Compound; Symmetry; System; Functional; Remark; Result
IGZO; P2/m; selenium replacing oxygen (Se(O)), Ga and Zn ordered in rows, charge +2, on the O site with 2 Ga at 1.90 Å and 2 Zn at 1.99 to 2.34 Å, atom: Se with 1 O at 1.84 Å, 1 Zn at 2.32 Å and 2 Ga at 2.41 to 2.42 Å, part of the defect; HSE06 ΔSCF on r2SCAN geometries; such values missed their lab check, which had only other elements; ΔE_B(Se 3d) relative to Se_O (q = 0) 2.99 eV
pristine TiN(100); -; "reaction Mo(PhEt)2 → Mo(PhEt)* + PhEt* (Mo(PhEt)2 = bis(ethylbenzene)molybdenum) at a full inhibitor layer of aniline (bound by aniline → C6H6N* + ½ H2; 4.5 per nm²), A = 1.78 nm² per cell"; r2SCAN+rVV10; "not checked against measurements; a surface atom is drawn up, over an unknown barrier; from a constrained structure, not a true saddle; its electronic state is in doubt"; E_a from the adsorbed state 5.41 eV
Si–Sn bond cleavage in SiH₂(OH)-SnH₃ (a cluster model of SiGeSn) by HF₂⁻ in aqueous solution; -; 1 M etchant, +3 explicit H2O, direct reaction, no adduct formed; ωB97M-V/SMD//B3LYP-D4; this method missed its lab check; "ΔG(separated reactants → reactant complex) at 25 °C 20.8 kJ mol⁻¹; Gibbs energy of the first transition state relative to the separated reactants (Si-F forms, Si-Sn breaks and 2 H transfers, 25 °C) 57.5 kJ/mol; Gibbs energy of the first intermediate relative to the separated reactants (with the bond broken and a new group on the center, 25 °C) -8.9 kJ/mol; Gibbs free energy of TS2 (Si–F bond formation with H transfer) relative to the separated reactants at 25 °C 10.1 kJ mol⁻¹; ΔG of the second intermediate vs. separated reactants (bond broken, new group bound to the center, 25 °C) -8.0 kJ mol⁻¹; ΔG(INT3) vs. separated reactants (bond broken, new group on the center, 25 °C) -21.5 kJ mol⁻¹"
cleavage of the Si-O bond in the HSQ model cluster SiH(OH)₂-OSiH₃ by aqueous F⁻; -; 3 additional explicit water molecules, 1 M etchant, associative mechanism; ωB97M-V/C-PCM//B3LYP-D4; "this method missed its lab check; the change with temperature is unreliable"; log10(k_Eyring/s⁻¹) per bond at 80 °C with 1 mol/L etchant 4.0
the reaction Rh(CH2CHCH2)3* + H* → Rh(CH2CHCH2)2* + CH3CHCH2* on Rh(111); -; -; rev-vdW-DF2; "this method missed its lab check; only an estimate, as no saddle converged"; activation energy relative to the separately adsorbed reactants 0.48 eV
pristine Ru(0001); -; "reaction Hf(OtBu)4 → C16H35HfO4* + H* (by C-H scission; Hf(OtBu)4 = tetrakis(tert-butoxo)hafnium) at a full inhibitor layer of 3-hexyne (bound by hexyne → C6H9* + ½ H2; 3.2 per nm²), cell footprint 1.57 nm², gas pressure set to 10 Pa"; transition-state theory on rev-vdW-DF2//r2SCAN+rVV10; "not checked against measurements; an unconfirmed saddle; assumes that the H is carried off; the inhibitors move aside, over an unknown barrier; with estimated vibrations"; "log10 of the site-normalised net rate (s⁻¹) at 150 °C, parallel reactions not considered -23.8; log10 of the site-normalised net rate (s⁻¹) at 250 °C, parallel reactions not considered -20.4; log10 of the site-normalised net rate (s⁻¹) at 350 °C, parallel reactions not considered -18.0"
wurtzite GaN; P63mc; interstitial Ta; HSE06 hybrid DFT; the guest may have taken a host atom's site; "d_NN(Ta–N) at q = +3 1.97 Å; d_NN(Ta–N) at q = +2 1.98 Å"
Os_ad on free-standing ML 2H-MoTe₂; -; -; HSE06 hybrid DFT; "the same atoms are lower as another defect; such values missed their lab check"; "E(+1/0) - E_VBM 0.27 eV; E_CBM - E(+1/0) 1.30 eV; ε(+1/0) vs. vacuum -4.95 eV; E(0/-1) - E_VBM 1.34 eV; E_CBM - E(0/-1) 0.23 eV; ε(0/-1) vs. vacuum -3.87 eV"
amorphous SiO2 with 4.1 OH per nm²; -; "reaction O-H* + Ru(cymene)(chd) → O-Ru(cymene)(chd·H)* (Ru(cymene)(chd) = (1,3-cyclohexadiene)(p-cymene)ruthenium) at a full inhibitor layer of acetic acid (bound by AcOH + OH* → C2H3O2* + H2O; 3.4 per nm²), less one molecule per cell,, 1.45 nm² cell"; rev-vdW-DF2//r2SCAN+rVV10; "not checked against measurements; an unconfirmed saddle; one patch of a glass that a learned potential made; the slab has a lower form"; "saddle-point energy relative to the isolated reactants -0.13 eV; E_a from the adsorbed state 0.71 eV; ΔE‡ shift of the TS level by the inhibitor (inhibited − uninhibited, best site on each) 0.35 eV"
epitaxial Al₀.₅Ga₀.₅N on GaN(0001) with no misfit strain relaxation; -; "N atom (bonded to 4 Ga at 1.94 to 1.95 Å; 1.0 Å into the GaN from the interface at the N face (000-1) of GaN) in a stack"; HSE06 hybrid DFT; "one small model of the interface; the alloy is an ordered stand-in"; q_N (IAO, ground state) -0.86 e
gaseous RuCl2(CO); -; name: carbonyldichlororuthenium; ωB97M-V//ωB97X-D3(BJ); -; "ruthenium 4d content of the orbital containing the added electron in the relaxed negative ion 80 %; ruthenium 5s content of the orbital containing the added electron in the relaxed negative ion 15 %; √⟨r²⟩ of the excess-electron orbital at the anion's equilibrium structure 1.3 Å"
elementary step Co(CH₂CHCH₂)(CO)₃* → Co(CH₂CHCH)(CO)₃* + H* on CoSi(100) (Co/Si termination, Si precoverage 14.1 nm⁻²); -; in-plane cell area 1.56 nm²; rev-vdW-DF2; "this method missed its lab check on clean surfaces' barriers; the surface itself rearranges; the clean surface was searched harder than the layer; the clean surface's cell may differ in width; it binds differently on the clean surface"; change in transition-state energy from the clean surface, with both energies relative to the gas 1.60 eV